LDA gives HfZr3S8 (C2/m) an atomic volume of 18 Å³ per atom.